Calculated properties

Q: What does PET-OMat-S (machine-learned potential) give for Li6CoMnN4 in I222?
A: The Voigt–Reuss–Hill shear modulus is 61.90 GPa, the Young's modulus (Voigt–Reuss–Hill average) is 151.5 GPa, the isotropic Poisson ratio (VRH) is 0.224, the isotropic aggregate V_P is 7.325 km s⁻¹, the transverse elastic wave velocity in the polycrystal is 4.370 km s⁻¹ and the Debye temperature from elastic wave velocities is 691.5 K.

Task: estimate the LDA result for WC-type NbN in P-6m2 ((0001)-plane biaxial strain: +2.25%, cell clamped out of plane) (remark: without LO-TO splitting).
Answer: highest Γ-point phonon frequency 526 1/cm

Task: estimate the GGA-PBEsol result for CaZrPd2Pb in Cmmm (pressure: 3 GPa).
Answer: mean density of states in a window of roughly ±0.2 eV centred on E_F 0.504 states/eV per atom

Task: estimate the r²SCAN result for hexagonal close-packed Mg (pressure: 2 GPa).
Answer: relative volume change -4.440 %

Task: estimate the LDA result for ZrNb2IrSi4 in Pm.
Answer: mean density of states in a window of roughly ±0.2 eV centred on E_F 0.442 states/eV per atom

Task: estimate the GGA-PBE result for Pr2Fe12P7 in P-6.
Answer: atomic volume 12.5 A^3/atom

Task: estimate the vdW-DF-cx result for Mg2ZrGeO6 in R3 (remark: doubtful: it includes the strain energy of another functional's geometry).
Answer: ΔH_f -2.77 eV/atom

Q: What does PET-OMat-S+D3(BJ) (machine-learned potential) give for a 2D slab of Hf3S5Te (+3% in-plane biaxial strain)?
A: The strain-induced change in total energy is 18.22 meV per atom and the mean normal membrane stress (tension positive) is 2.388 N/m.